Calculated properties

| formula | system | method | remark | Huang–Rhys factor in charge state -1, starting from the geometry of charge state -2 | effective harmonic phonon energy of the q = -1 potential energy curve in the -1/-2 configuration coordinate diagram [meV] | Huang–Rhys factor in charge state -2, starting from the geometry of charge state -1 | effective harmonic phonon energy of the q = -2 potential energy curve in the -1/-2 configuration coordinate diagram [meV] | free-to-bound emission linewidth at 0 K (hole capture in charge state -2) [eV] |
|---|---|---|---|---|---|---|---|---|
| alpha-quartz silicon dioxide | substitutional phosphorus on the silicon site complexed with substitutional phosphorus on the silicon site, net spin 1 μB at charge -1 and 0 μB at charge -2, in a metastable form at charge -1 | HISS | one charge is never the lowest (negative U); one vibration describes it poorly; such values missed their lab check | 79 | 20 | 70 | 25 | 0.56 |